Computed values

We ran r2SCAN on In2NbTi3 (P-3m1) and found that its average imaginary part of the interband relative permittivity (800–2500 nm) is 36.
We ran r2SCAN on Pt6Pd5Sb (Immm) and found that its average imaginary part of the interband relative permittivity (800–2500 nm) is 60.
We ran r2SCAN on PbZn5Pr2 (Cmcm) and found that its average imaginary part of the interband relative permittivity (800–2500 nm) is 37.
We ran r2SCAN on Ga4CuNi (I4/mcm) and found that its average imaginary part of the interband relative permittivity (800–2500 nm) is 51.
We ran r2SCAN on La10Sn4N3 (I4/mmm) and found that its average imaginary part of the interband relative permittivity (800–2500 nm) is 19.
We ran r2SCAN on Cu2ErSi2 (I4/mmm) and found that its average imaginary part of the interband relative permittivity (800–2500 nm) is 21.
When Zn3Pt2RhZr2Y (Amm2) is calculated with r2SCAN, the average imaginary part of the interband relative permittivity (800–2500 nm) is 38.
We ran r2SCAN on Chevrel-phase Mo6SmSe8 and found that its average imaginary part of the interband relative permittivity (800–2500 nm) is 3.8.
We ran r2SCAN on Sc6Zn5In (Immm) and found that its average imaginary part of the interband relative permittivity (800–2500 nm) is 14.
When MnRh2Si (P4/mmm) is calculated with r2SCAN, the average imaginary part of the interband relative permittivity (800–2500 nm) is 31.
When Ir2ScB2 (I4/mmm) is calculated with r2SCAN, the average imaginary part of the interband relative permittivity (800–2500 nm) is 21.
We ran r2SCAN on PdCrTi2 (P4/mmm) and found that its average imaginary part of the interband relative permittivity (800–2500 nm) is 36.
We ran r2SCAN on Y3Rh2Si4 (C2/m) and found that its average imaginary part of the interband relative permittivity (800–2500 nm) is 29.
We ran r2SCAN on Mo3TaZr2 (R-3m) and found that its average imaginary part of the interband relative permittivity (800–2500 nm) is 45.
When Sc4Bi2SbSe (P2/m) is calculated with r2SCAN+rVV10, the average imaginary part of the interband relative permittivity (800–2500 nm) is 11.
We ran r2SCAN on Al3Ba2Ge (Pmm2) and found that its average imaginary part of the interband relative permittivity (800–2500 nm) is 11.